Computed values

VSeCl in C2/m, No. 12; PBEsol+DMFT; computed bandgap 0.00 eV
Ti3SnO8 in P-43m, No. 215, lattice parameters set to Zr3SnO8 values; HSE12s+SOC; computed bandgap 3.74 eV